{"compound": "β-trisilicon tetranitride", "space_group": "P63/m", "system": "Pt at an interstitial site (Pt_i), charge +1, spin 1/2, about Ci symmetry, nucleus: N with 3 Si at 1.74 to 1.75 Å, 2.67 Å from the atom with the most spin, mean of 2 alike", "method": "HSE", "isotropic ¹⁴N hfcc [MHz]": -1.53, "b(¹⁴N) in A∥ = a + 2b [MHz]": -0.18, "CQ(¹⁴N) [MHz]": -2.12, "asymmetry parameter of the electric-field-gradient (EFG) tensor": 0.12, "local spin population from Voronoi analysis [electrons]": -0.009, "s-projected spin magnetization within the atom's PAW sphere [electrons]": -0.001}